DFT results

monoclinic HfO2 in P21/c, interstitial Rh, net spin 0 μB at charge +1 and 1 μB at charge 0; HSE06 (remark: one charge is never the lowest (negative U); a lower electronic state was found; such energies were too low in their lab check); vertical photoionization energy (electron release from charge 0): 2.92 eV
elemental silicon, Pt–Zn complex (PtSi–ZnSi), total magnetic moment 0 μB for q = 0 and 1 μB for q = -1; r2SCAN (remark: such energies were too low in their lab check); vertical photoionization energy (electron release from charge -1): 0.15 eV; vertical emission energy if radiative (hole capture at charge -1): 0.63 eV
α-aluminum(III) oxide in #167, vacant O site (VO), total magnetic moment 0 μB for q = 0 and 1 μB for q = -1; HISS (remark: one charge is never the lowest (negative U); such values missed their lab check); vertical photoionization energy (electron release from charge -1): 2.78 eV; vertical emission energy if radiative (hole capture at charge -1): 6.66 eV
β-trisilicon tetranitride, P substituting for N (PN), N site type: 3 × Si at mean 1.74 Å, spin polarization 1 μB at q = -1 and 0 μB at q = -2, metastable minimum used for q = -2; DD-r2SCAN (remark: one charge is never the lowest (negative U); such values missed their lab check); vertical photoionization energy (electron release from charge -2): 3.06 eV; vertical emission energy if radiative (hole capture at charge -2): 3.89 eV
alpha-quartz SiO2 in P3221, Zr on Si's site, net spin 0 μB at charge 0 and 1 μB at charge -1; DD-r2SCAN (remark: the same atoms are lower as another defect; such values missed their lab check); vertical photoionization energy (electron release from charge -1): 3.12 eV; vertical emission energy if radiative (hole capture at charge -1): 7.46 eV
bixbyite diindium trioxide in #206, vacant In site (VIn), In site with O coordination number 6 and average bond distance 2.19 Å, supercell moment 3 μB for charge +2, 2 μB for charge +1; HISS (remark: the same atoms are lower as another defect; the spin is unsure; the host also self-traps holes; such values missed their lab check); vertical photoionization energy (hole release from charge +2): 2.36 eV
4H-carborundum, Cl substituting for C (ClC), C_h site, net magnetic moment 0 μB when the charge is +1 and 1 μB when it is 0; r2SCAN (remark: the spin is unsure; a lower electronic state was found; such energies were too low in their lab check); vertical photoionization energy (electron release from charge 0): 1.22 eV; vertical emission energy if radiative (hole capture at charge 0): 1.38 eV
monoclinic zirconium(IV) oxide, S substituting for O (SO), O site type: 3 × Zr at mean 2.09 Å, spin polarization 0 μB at q = +6 and 1 μB at q = +5, metastable minimum used for q = +6; HSE06 (remark: it has rearranged away from the named sites; one charge is never the lowest (negative U); an unsure charge correction; the host also self-traps holes; such energies were too low in their lab check); vertical photoionization energy (hole release from charge +6): 4.42 eV
zinc monoxide, oxygen divacancy (VO–VO), total magnetic moment 0 μB for q = +2 and 1 μB for q = +1; r2SCAN (remark: one charge is never the lowest (negative U); such energies were too low in their lab check); vertical photoionization energy (electron release from charge +1): 1.22 eV
gallium mononitride, F substituting for N (FN), total magnetic moment 1 μB for q = +1 and 0 μB for q = 0; DD-r2SCAN (remark: one charge is never the lowest (negative U); such values missed their lab check); vertical photoionization energy (electron release from charge 0): 2.24 eV; vertical emission energy if radiative (hole capture at charge 0): 1.45 eV
diamond-cubic Ge in Fd-3m, N on Ge's site next to a vacancy of Ge, net spin 1 μB at charge -2 and 0 μB at charge -3; DD-r2SCAN (remark: depends on the cell's size; such values missed their lab check); vertical photoionization energy (electron release from charge -3): 0.17 eV; vertical emission energy if radiative (hole capture at charge -3): 0.54 eV
hexagonal La2O3 in P-3m1, Zn on La's site, net spin 1 μB at charge -2 and 0 μB at charge -3; HISS (remark: one charge is never the lowest (negative U); such values missed their lab check); vertical photoionization energy (electron release from charge -3): 2.62 eV